Calculated properties

P21/c Hf0.5Zr0.5O2 with 3.12% of the cations replaced by Ca, charge-balanced by O vacancies at 1.56% site concentration, clamped to the polar phase's (001) plane at +1% biaxial strain, in its own lowest orientation, one quasi-random Zr16Hf15CaO63 cell | DFT-r2SCAN (remark: not checked against measurements) | mean static relative permittivity at constant strain: 19.5 | zero-frequency out-of-plane permittivity, strain-clamped, with the long axis along the film normal and an in-plane twofold axis: 16.4 | mean optical dielectric constant: 4.66 | lowest principal static dielectric constant at constant strain: 16.1 | intermediate principal static dielectric constant at constant strain: 21.1 | largest principal low-frequency dielectric constant, clamped (fixed strain): 21.4
trigonal Pt2Al3 (P-3m1, no. 164), platinum vacancy (V_{Pt}) | DFT-r2SCAN (remark: not checked against measurements) | pressure derivative of the migration enthalpy, ∂H_m/∂p, for jumps within the basal plane: 4.9 Å^3 | harmonic TST attempt frequency (Vineyard) for basal-plane hops: 3.5 THz | unstable-mode frequency (magnitude) at the saddle point for a jump in the ab plane: 1.8 THz
C2H2 adsorbed on Sc/Si-terminated ScSi(010) (axes c < a < b) | RPBE//rev-vdW-DF2 (remark: the same calculation in rev-vdW-DF2 missed its lab check on binding energies; the program warned about an electronic state) | G_ads (harmonic), 10 Pa, 200 °C: -0.15 eV | G_ads (harmonic), 10 Pa, 300 °C: 0.11 eV | G_ads (harmonic), 10 Pa, 400 °C: 0.37 eV
4H-SiC, barium on the carbon site (Ba_{C}), on the 2b site with 4 Si neighbours at a mean 1.88 Å | DFT-HSE06 (remark: a charge may not be stable) | ZPL energy for hole capture by the +1 charge state: 1.85 eV | relaxation energy for hole capture in charge state +1: 0.18 eV | mean phonon energy ħω for hole capture at q = +1: 87 meV | lower-bound Huang-Rhys factor for capture of a hole by the defect with charge +1: 2.1 | classical hole capture barrier (q = +1): 3.90 eV | PL peak position for radiative hole capture by the +1 charge state: 1.67 eV
PH3 adsorbed on silicon (100)-(2×1) terminated with one H per dimer atom, coverage 0.85 per nm², intact | r²SCAN+rVV10 | shortest non-bonded adsorbate P to surface H distance: 2.85 angstrom | largest Δr(P–H) upon adsorption: -0.002 angstrom
Si-terminated PtSi(011) surface with one Si atom at 1.9 Å depth replaced by Hf, axes b < a < c | RPBE on rescaled rev-vdW-DF2 geometries (remark: the same calculation in rev-vdW-DF2 missed its lab check on pure metals) | substitution energy E_sub (Hf on the Si site, elemental solid reference states): 0.24 eV | energy change on moving the impurity to this site from an equivalent site 5.1 Å below the surface: 0.07 eV
SiH2Cl2 on clean α-Al2O3(0001), coverage 0.73 per nm², intact | r²SCAN+rVV10 (remark: at best metastable, as a reacted form is lower in r2SCAN+rVV10) | substrate deformation energy E_def,sub: 0.30 eV | E_def(adsorbate): 0.12 eV | interaction energy of the deformed adsorbate and surface: -1.35 eV | nonlocal dispersion contribution to the adsorption energy: -0.32 eV | ΔZPVE upon adsorption: 0.02 eV | highest harmonic wavenumber of the adsorbate: 2330 cm^-1
W (110), bare, reaction Hf(NMe2)4 → C8H23HfN4* + H* (by C-H scission; Hf(NMe2)4 = tetrakis(dimethylamido)hafnium) at a full inhibitor layer of butylphosphonic acid (bound by BuPO3H2 → PC4H10O3* + ½ H2; 5.4 per nm²), 1.48 nm² cell, gas at 10 Pa | transition-state theory on optB88-vdW//r²SCAN+rVV10 (remark: not checked against measurements; a structure isn't fully relaxed; from a constrained structure, not a true saddle; the final products' energy is unknown; with estimated vibrations) | common logarithm of the net per-site reaction rate in s⁻¹ at 150 °C, competition from other reactions ignored: -101.0 | common logarithm of the net per-site reaction rate in s⁻¹ at 250 °C, competition from other reactions ignored: -83.0 | common logarithm of the net per-site reaction rate in s⁻¹ at 350 °C, competition from other reactions ignored: -70.7
borophosphosilicate glass with a 3:2:14 molar ratio of boron to phosphorus to silicon (model composition Si28B6P4O75), one triplet O2 molecule, at one cell's bottleneck, in a ring of 4 Si, 1 B, 2 P and 7 O atoms, centred 1.82 Å from the nearest atom of the undisturbed glass, closest contact O to O 2.43 Å | r²SCAN on r²SCAN+rVV10 geometries (remark: not checked against measurements; the glass is a bond-switching model; the search can miss sites where the gas takes an electron or reacts) | permeation barrier (highest point on the lowest-barrier path through the glass, relative to the free gas): 1.30 eV | bottleneck energy of the easiest diffusion path through the glass, relative to the most stable site: 1.39 eV
gaseous Zr(OEt)2, name: diethoxozirconium | B2GP-PLYP-D3(BJ)//ωB97X-D3(BJ) (remark: a ground state's spin is unsure) | electronic energy of the triplet state with respect to the singlet state: 0.03 eV
OH-terminated amorphous SiO2 (4.1 OH nm⁻²), loss peak (mostly the O-H stretch of hydrogen-bonded OH bonded to Si) in the infrared difference spectrum (after less before, reacting groups only, field normal to the surface, 20 cm-1 line width) of the step O-H* + O-SiH3* → (O)2SiH2* + H2 (earlier: SiH3(NiPr2) binds at O-H and loses NiPr2 as HNiPr2), 1.5 nm² cell | r²SCAN+rVV10 (remark: such values missed their lab check in r2SCAN+rVV10; one small patch, and a learned potential made the glass; the product may have lower forms) | harmonic wavenumber: 3684 cm^-1
gas-phase dissociation SnMe3(SiMe3) → SnMe3 + SiMe3 | r²SCAN-D4//ωB97X-D3(BJ) (remark: not checked against measurements) | bond dissociation energy D_0: 2.70 eV
cubic Cu (Fm-3m, no. 225), freestanding 0.72-nm-thick (100)-oriented thin film, 4 atomic layers, with 7.8 H atoms/nm² adsorbed in an ordered layer on the top face | PBEsol on rescaled r²SCAN geometries (remark: this method missed its lab check on elements' work functions) | average work function of the top and bottom surfaces: 4.71 eV
Pca2_1 HfO2 (101) slab in vacuum (8 cation layers), polar axis c, at -3% biaxial strain, with 1 × (OH⁻ added on the positive face and H⁺ added on the negative face) per 34 Å² cell | r²SCAN on r²SCAN+rVV10 geometries (remark: not checked against measurements; rough, as the bare film leaves this phase) | reaction energy relative to the bare film per pair of charges added to the surfaces, with uptake of H2O (negative if favorable): -2.647 eV
gaseous PO, name: phosphorus monoxide | ωB97M-V//ωB97X-D3(BJ) | 2S+1 (ground state): 2
bare (110)-oriented tantalum surface, ordered monolayer of the carboxylic acid C9H18O2 (R-COOH → RCOO* + ½ H2, R = octyl), 4.35 molecules per nm², 1 per cell | rev-vdW-DF2 (remark: this kind of calculation missed its lab check; a carboxylate has bent over, and binds through its carbon too) | d_SAM (top uncoated-surface atom to top adsorbate atom, excl. H): 9.9 angstrom
Mo(PF3)* ⟶ Mo* + PF3* dissociation on the Si-terminated (112) facet of MoSi2 (tetragonal phase) | harmonic transition-state theory on RPBE//rev-vdW-DF2 | decadic logarithm of the forward rate coefficient in s⁻¹ at 200 °C: -2.8 | decadic logarithm of the forward rate coefficient in s⁻¹ at 300 °C: 0.0 | decadic logarithm of the forward rate coefficient in s⁻¹ at 400 °C: 1.9 | log10 of the backward rate constant in site⁻¹ s⁻¹ at 300 °C and unit coverages: 13.1
bare Mo(110), surface Mo atom (bonded to 10 Mo, and to 2 C and N of the adsorbate; level with the adsorbate-free surface's top heavy atom) beside the adsorbed product of the step aniline → NHPh* + H* (aniline dissociates at a bond to H), coverage 0.89 per nm² | RPBE ΔSCF on r²SCAN+rVV10 geometries (remark: its lab check passed, but had no case like this; the product may have lower forms) | binding energy E_b of the molybdenum 3d5/2 level with respect to the Fermi energy after calibration to one experimental line: 227.78 eV | Mo 3d5/2 binding energy shift relative to the substrate peak: -0.12 eV
amorphous In-Ga-Zn oxide (In:Ga:Zn = 1:3:2), Ga atom (bonded to 4 O; to 5 O without the defect; 3.67 Å from the defect) at an O vacancy (charge 0; the missing O was bonded to 1 In, 1 Ga and 1 Zn; nearest metals Zn at 1.5 Å, Ga at 1.6 Å, In at 2.5 Å, Ga at 3.1 Å and Ga at 3.1 Å) | HSE06 on r²SCAN geometries (remark: such values missed their lab check; a learned potential made the glass) | quadrupole interaction constant C_Q of the ⁷¹Ga nucleus: -27.2 MHz
gas-phase reaction TiCl4 + Si(CH3)(OSiH3)3 → Ti(CH3)Cl3 + SiCl(OSiH3)3, second reactant: a molecular model of a methyl; surface modeled: a low-k organosilicate | PBE0-D3(BJ)//ωB97X-D3(BJ) (remark: not checked against measurements; another of the model's groups binds in the highest saddle, which may lie too low) | enthalpic barrier at 298 K from infinitely separated reactants along the singlet reaction path: 151.7 kJ mol⁻¹
amorphous Ga-Zn oxide (Ga:Zn = 1:2), O atom (bonded to 4 Zn; 2.81 Å from the defect) at interstitial H (charge +1; as a hydroxyl; nearest metals Zn at 2.5 Å, Zn at 2.5 Å, Zn at 2.5 Å, Zn at 2.9 Å and Ga at 2.9 Å) | DFT-r2SCAN (remark: such values missed their lab check; a learned potential made the glass; the sign means little, as η is near 1) | ¹⁷O quadrupolar coupling constant C_Q: -2.17 MHz | quadrupolar asymmetry: 0.93
the reaction AlH(CH3)2Cl* + Ir(CO)3* → Ir(CH3)(CO)3* + AlH(CH3)Cl* on Al/Ir-terminated IrAl(110) | rev-vdW-DF2 (remark: this method missed its lab check; a bond is so stretched that an adsorbate may be little more than its pieces) | E_a relative to separately adsorbed reactants: 1.56 eV
interstitial F in amorphous In-Ga oxide (In:Ga = 1:5), charge -1, as a fluoride ion, with F bonded to In at 2.15 Å, In at 2.30 Å | DFT-r2SCAN (remark: a learned potential made the glass) | harmonic wavenumber of the highest localised defect vibration (host immobilised): 364 cm^-1 | atoms-in-molecules (AIM) charge on that fluorine atom: -0.80 e
gas-phase ion-pair formation e⁻ + AlCl2(OtBu) → AlCl(OtBu)⁺ (rearranged) + Cl⁻ + e⁻ | r²SCAN-D4//ωB97X-D3(BJ) (remark: not checked against measurements) | thermochemical onset at 0 K: 8.38 eV
gas-phase reaction SiMe3(OEt) + H2O → SiMe3(OH) + EtOH | transition-state theory on r²SCAN-D4//PBE0-D3(BJ) (remark: not checked against measurements; the barrier from the reactants' complex may be much higher) | log10 of the effective first-order rate constant in s⁻¹ for 100 Pa of coreactant at 200 °C: -10.9 | log10 of the effective first-order rate constant in s⁻¹ for 100 Pa of coreactant at 300 °C: -8.7 | log10 of the effective first-order rate constant in s⁻¹ for 100 Pa of coreactant at 400 °C: -7.1
Al-terminated Al3Ta(110) surface with one Al atom at 5.3 Å depth replaced by Ga | rev-vdW-DF2 | vertical offset of Ga above the highest atoms of the clean substrate: -5.35 angstrom | Ga off-centering distance: 0.01 angstrom | shortest Ga–Al distance: 2.70 angstrom | shortest Ga–Ta distance: 2.86 angstrom | Bader effective charge of Ga: -0.80 e | max. host atom displacement: 0.02 angstrom
oxygen-deficient antipolar Pbca ZrO2 with cation fractions of 3.12% Al and 3.12% Y compensated by vacancies at 1.56% of the oxygen positions, stress-free, one quasi-random Zr30AlYO63 cell | r²SCAN+rVV10 (remark: not checked against measurements) | relative energy (polar Pca2_1 phase = 0): -12.4 meV per formula unit
the D022 Al3Ti(112) / 7 atomic planes of Ta-terminated rock-salt TaN(111) / D022 Al3Ti(112) junction, listed from the bottom up, matched at 3:10:3 surface cells, strained by up to 1.5%, each crystal's close-packed rows turned from the last one's by 28° then 28°, the two leads aligned | DFT-r2SCAN (remark: an idealized interface) | interlayer spacing at the bottom Al3Ti/TaN interface: 2.39 angstrom | nearest-neighbor Al-N distance (shortest) across the lower TaN/Al3Ti interface: 3.58 angstrom | nearest-neighbor Al-Ta distance (shortest) across the lower TaN/Al3Ti interface: 2.60 angstrom | nearest-neighbor Ti-N distance (shortest) across the lower TaN/Al3Ti interface: 3.78 angstrom | nearest-neighbor Ti-Ta distance (shortest) across the lower TaN/Al3Ti interface: 2.69 angstrom
complex formed between Si(CH3)3(OCH3) and Si(OH)(NH2)3 before they react in the gas phase to yield Si(CH3)3(OSi(NH2)3) and CH3OH, singlet; second reactant: a molecular model of a silanol on nitride; surface modeled: silicon nitride | ωB97X-D3(BJ) | r_H–O (bond formed during the reaction): 1.85 angstrom | H-O MBO (bond formed on reaction): 0.05
Cl⁻ + WF4Cl⁺ ion-pair channel of gas-phase WF4Cl2 under electron impact | ωB97M-V//ωB97X-D3(BJ) (remark: not checked against measurements) | thermochemical onset at 0 K: 8.17 eV
gaseous AlH3(NMe3), name: trihydrido(trimethylamine)aluminium | binary-encounter-Bethe (BEB) theory on Hartree-Fock orbitals with an ωB97M-V threshold (remark: not checked against measurements) | σ_max (total electron-impact ionization): 14.5 Å² | energy of the electron-impact ionisation cross-section maximum: 69 eV
h-BN, vacancy-hydrogen pair (V_{B}–H_{i}), at the measured lattice, charge -1, spin 1/2, about C2v symmetry, nucleus: H with 1 N at 1.02 Å, part of the defect, 1.87 Å from the atom with the most spin | PBEsol on HSE06 geometries | isotropic hyperfine constant a of the ¹H nucleus: -0.08 MHz | axial component b of the ¹H hyperfine tensor (with A∥ = a + 2b): -7.86 MHz | net unpaired spin inside the atomic Voronoi polyhedron: 0.031 electrons